Simulation summary

When an O atom (bonded to 2 In and 2 Zn; 3.98 Å from the defect) at an O vacancy holding one H (charge -1; as H on metal; the missing O was bonded to 1 In, 2 Ga and 1 Zn; nearest metals Zn at 1.6 Å, In at 2.0 Å, Ga at 2.3 Å, In at 3.2 Å and Ga at 3.4 Å) in low-density amorphous InGaZnO₄ (5.24 g/cm³) is calculated with r2SCAN (remark: not checked against measurements; a learned potential made the glass; it may ionize in a larger cell; metals trap two of the electrons, and in HSE06 such forms are almost never as stable as charge +1; without the cell's charged background, about 0.2 eV higher per unit of positive charge; with the core hole its sign may differ), the initial-state O 1s binding-energy shift (relative to its element's mean in the defect-free film) is -0.35 eV and the initial-state O 1s binding-energy shift (relative to the same atom without the defect) is -0.46 eV.
When the (100) face of cubic lead (Pb) (Fm3̄m, No. 225) (no reconstruction) is calculated with RPBE on rescaled PBEsol geometries (remark: not checked against measurements), the work function is 3.61 eV. As measured, it has a work function of 4.01 eV ((100) face).
When one Pd atom on free-standing monolayer 1T-PtS2 with one S vacancy in the upper face is calculated with HSE06+rVV10 on r²SCAN+rVV10 geometries (remark: the same calculation in r2SCAN+rVV10 missed its lab check), the binding energy (at its deepest site, against the free atom, positive if bound) is 4.26 eV, the energy relative to the free atom (at the transition state for passing through) is -0.30 eV, the energy relative to an adatom on the pristine sheet (at its deepest site) is -2.14 eV and the energy relative to an adatom on the pristine sheet (at the transition state for passing through) is 1.83 eV.
When gaseous cyclo[C(CH2CH3)CH2CH2CHCHCH] is calculated with PBE0-D3(BJ), the shortest C-H distance is 1.080 Å, the longest C-H distance is 1.10 Å, the shortest C-C distance is 1.330 Å and the longest C-C distance is 1.52 Å.
When a pair made of sulfur at the oxygen position and an oxygen-site vacancy in monoclinic gallium oxide (lowest-energy structure on the migration pathway) is calculated with r2SCAN (remark: not checked against measurements), the lowest principal value of the elastic dipole (positive if it expands the crystal) (charge +2, Fermi level at the valence band top) is 11.0 eV, the middle principal value of the elastic dipole (positive if it expands the crystal) (charge +2, Fermi level at the valence band top) is 18.6 eV and the highest principal value of the elastic dipole (positive if it expands the crystal) (charge +2, Fermi level at the valence band top) is 25.5 eV.
We ran r²SCAN+rVV10 on Ta2 cluster on Mo(110) (minimum-energy surface-parallel geometry) and found that its shortest Ta-Ta distance within the cluster is 2.69 Å, its shortest distance to a surface Mo atom is 2.50 Å, its net Bader charge on the cluster is 0.35 e, its net Hirshfeld spin moment on the cluster is 0.0 μB and its adhesion energy against the free cluster frozen in this shape (positive if bound) is 12.02 eV.
When the aqueous cleavage of the Hf-N bond of Hf(NH2)3-NHHf(NH2)3 (a cluster model of a nitrogen-rich nitride of Hf) by water (hydrolysis in pure water, 3 additional explicit water molecules) is calculated with r²SCAN-D4/SMD//B3LYP-D4 (remark: this method missed its lab check; includes the metal's uptake of water; the metal may hold too few waters; forms with a further bridge, which can be much lower, were left out), the Gibbs energy of the reactant complex relative to the separated reactants (25 °C) is -402.1 kJ/mol, the Gibbs energy of the transition state relative to the separated reactants (Hf-N breaks, 25 °C) is -358.0 kJ/mol and the Gibbs energy of the product complex relative to the separated reactants (25 °C) is -366.6 kJ/mol.
When CH3CHC adsorbed on Si-terminated ZrSi2(021) (axes c < a < b) is calculated with rev-vdW-DF2, the net Bader charge on the adsorbate is -1.26 e, the work function change on adsorption (one adsorbate per 0.92 nm²) is -0.49 eV and the highest harmonic wavenumber of the adsorbate is 3022 cm-1.
When the aqueous-phase conversion of [TeOF₃(OH)₂]⁻ to [TeOF₄(OH)]⁻ by HF with release of H₂O is calculated with ωB97M-V/SMD//B3LYP-D4 with 12 explicit outer waters (remark: not checked against measurements, and ωB97M-V/SMD's mean absolute error on binding constants is 1.8 log units), the log10 of the equilibrium constant at 25 °C is -1.3 and the standard Gibbs energy of reaction at 25 °C is 7.3 kJ/mol.
We ran LDA on wz-GaN:Mg,Zr with 8.33% Mg and 8.33% Zr as percentages of all cation sites (no applied stress, one SQS realization with cell contents Ga₄₀Mg₄Zr₄N₄₈, uniformly poled (one domain)) (remark: not checked against measurements) and found that its piezoelectric constant e33 is 1.31 C/m², its piezoelectric constant e31 is -0.54 C/m², its piezoelectric constant e15 is -0.33 C/m² and its piezoelectric constant e31,f of a clamped film is -0.98 C/m².
We ran detailed balance with unit sticking on optB88-vdW//rev-vdW-DF2 on CH₂NH on the Si-terminated (111) surface of CoSi₂ (remark: the same calculation in rev-vdW-DF2 missed its lab check on binding energies) and found that its log10 of the desorption rate constant in s⁻¹ (200 °C) is 2.0, its log10 of the desorption rate constant in s⁻¹ (300 °C) is 4.7 and its log10 of the desorption rate constant in s⁻¹ (400 °C) is 6.6.
When a pair made of carbon at the oxygen position and niobium at the zirconium position in monoclinic zirconia (P2₁/c, No. 14) (charge state -1, 4-fold coordinated O site, C1 symmetry) is calculated with PBEsol at r²SCAN's lattice, the bond length C-Nb (at the defect) is 1.948 Å.
We ran r²SCAN-D4//rev-vdW-DF2 on the sublimation of 2 Cu(OAc)(s) to Cu₂C₄H₆O₄(g) (P21/m chain phase, primitive cell of 4 formula units) (remark: the same calculation in rev-vdW-DF2 missed its lab check on differences between like compounds; a free molecule has an imaginary mode) and found that its static sublimation energy (no vibrations) is 157.9 kJ/mol and its sublimation enthalpy at 298 K is 152.1 kJ/mol.
We ran r²SCAN + T-matrix and Boltzmann transport on interstitial Al in wurtzite GaN (P63mc) (charge +3, no free-carrier scattering, 1e20 defects/cm³, averaged over directions) (remark: this method missed its lab check on dopants that give free carriers; the defect's scattering is probably a little low) and found that its lattice thermal conductivity at 200 K is 111 W/(m K), its lattice thermal conductivity at 400 K is 61.2 W/(m K) and its lattice thermal conductivity at 600 K is 45.8 W/(m K).
When the reaction RuCl2(CO)* → RuCl(CO)* + Cl* on Ru(0001) is calculated with optB88-vdW//rev-vdW-DF2 (remark: the same calculation in rev-vdW-DF2 missed its lab check; the saddle is mainly another motion than the bond's breaking), the activation barrier from the adsorbed reactant is 0.07 eV.
When a Ga atom (neighbours O at 1.81, 1.88 and 1.88 Å; H at 1.56 Å; nearest metal Zn at 2.71 Å; 1.56 Å from the defect) at interstitial H (charge -1; as H on metal; nearest metals Ga at 1.6 Å, Zn at 1.9 Å, Zn at 2.3 Å, In at 3.0 Å and Zn at 3.2 Å) in amorphous In-Ga-Zn oxide (In:Ga:Zn = 1:1:2) is calculated with LAK ΔSCF on r²SCAN geometries (remark: not checked against measurements; a learned potential made the glass; usually not the lowest form at this charge; includes a lasting rearrangement of the glass; without the cell's charged background, about 0.2 eV higher per unit of positive charge), the core-level Ga 2p binding-energy shift (relative to its element's mean in the defect-free film) is 0.18 eV.
When the reaction IrF* → Ir* + F* on Ir(111) precovered with 2.9 I per nm² (1.03 nm² cell) is calculated with optB88-vdW//rev-vdW-DF2 (remark: the same calculation in rev-vdW-DF2 missed its lab check on clean surfaces' barriers), the activation barrier from the adsorbed reactant is 1.20 eV, the reverse activation barrier from the separately adsorbed products is 0.48 eV and the energy of the transition state less that on the clean surface, both relative to the gas is -0.07 eV.
When the reaction GeH3* + H* → GeH2* + H2(g) (elimination from an adsorbed fragment; the group's H leaves with the other site's H, and its Ge atom bonds to that site) at the two atoms of one dimer (Si-GeH3 and Si-H) on otherwise H-covered Si(001)-2×1 (2.36 nm² cell) is calculated with r²SCAN+rVV10, the zero-point correction to the reaction energy (to the separated products) is -0.15 eV.
We ran r²SCAN-D4//ωB97X-D3(BJ) on the gas-phase ion-pair formation e⁻ + ZrF4(PH3) → ZrF4⁻ + PH3⁺ + e⁻ (remark: not checked against measurements) and found that its thermochemical threshold energy at 0 K is 9.47 eV.
We ran DD-PBE0 on HSE06 geometries on a pair made of tin at the hafnium position and an oxygen-site vacancy in monoclinic hafnium oxide (charge -1, spin 1/2, on the O site with 3 Hf at a mean 2.08 Å, about C1 symmetry, nucleus: Sn with 3 O at 2.12 to 2.44 Å, part of the defect and with the most spin) (remark: the isotropic part lacks core polarization) and found that its isotropic ¹¹⁹Sn hyperfine coupling a is -9466 MHz and its axial ¹¹⁹Sn hyperfine coupling b (A∥ = a + 2b) is -305 MHz.
We ran HSE06 on phosphorus at the oxygen position in alpha-alumina (R3̄c, No. 167) (most stable geometry for each charge state) (remark: the supercell may bias an open shell's anisotropy; not checked against measurements) and found that its change in formation energy at a hydrostatic volume change of -1.5% (charge 0) is 402 meV, its change in formation energy at a hydrostatic volume change of +1.5% (charge 0) is -394 meV, its change in formation energy at -2% biaxial strain in the (001) plane (charge 0) is 884 meV, its change in formation energy at +2% biaxial strain in the (001) plane (charge 0) is -896 meV, its change in formation energy at -1% strain under uniaxial stress along [100] in the most favourable orientation (charge 0) is 148 meV and its change in formation energy at +1% strain under uniaxial stress along [100] in the most favourable orientation (charge 0) is -175 meV.
We ran optB88-vdW//rev-vdW-DF2 on the reaction Ta(N(CH3)2)4(NH)* → Ta(HN(CH3)2)(N(CH3)2)3N* on N-terminated ε-TaN(10-11) (remark: this method puts whole depositions too far uphill) and found that its reaction energy (each species adsorbed separately) is -0.33 eV.
When CH3NCH2 adsorbed on W(110) is calculated with rev-vdW-DF2, the shortest bond from adsorbate C to surface W is 2.26 Å, the shortest bond from adsorbate H to surface W is 2.06 Å, the shortest bond from adsorbate N to surface W is 2.11 Å, the longest C-H bond length within the adsorbate is 1.17 Å and the longest C-N bond length within the adsorbate is 1.47 Å.
We ran transition-state theory on r²SCAN+rVV10 on the reaction O-H* + CoCp2 → O-Co(C5H5)* + CpH (CoCp2 = bis(cyclopentadienyl)cobalt) at a full inhibitor layer of bis(dimethylamino)dimethylsilane (bound by SiMe2(NMe2)2 + H* → SiC4H12N* + C2H7N; 2.1 per nm²), less one molecule per cell, on amorphous SiO2 with 4.1 OH per nm² (1.45 nm² cell, gas at 10 Pa) (remark: not checked against measurements; from a constrained structure, not a true saddle; one patch of a glass that a learned potential made; the reference layer relaxed to a lower form; the slab has a lower form; with estimated vibrations) and found that its Arrhenius activation energy of the reaction from the adsorbed state (250 °C) is 1.34 eV, its log10 of the prefactor of the reaction from the adsorbed state in s⁻¹ (250 °C) is 11.2, its log10 of the rate constant of the reaction from the adsorbed state in s⁻¹ (250 °C) is -1.7, its log10 of the reverse rate constant in s⁻¹ (250 °C) is 3.3 and its log10 of the reaction probability per collision (250 °C) is -12.5.